Computed values

hybrid DFT (HSE06) gives a Si atom (bonded to 2 O at 1.62 to 1.66 Å, 1 N at 1.73 Å and 1 Si at 2.59 Å; 1.3 Å from the defect's centre; 3.3 Å into the amorphous Si2N2O from the interface) at an O vacancy (charge 0; 2.8 Å into the amorphous Si2N2O from the interface) in a stack of Si2N2O on Si(001) (remark: one small model of the interface) a net charge on Si from ground-state IAO population analysis of 1.23 e.
hybrid DFT (HSE06) predicts that a Si atom (bonded to 3 N at 1.71 to 1.80 Å and 1 Si at 2.26 Å; 2.3 Å from the defect's centre; 3.6 Å into the amorphous Si3N4 from the interface) at an N vacancy (charge -1; 3.2 Å into the amorphous Si3N4 from the interface) in a stack of Si3N4/Si(001) interface (remark: one small model of the interface) has a net charge on Si from ground-state IAO population analysis of 1.11 e.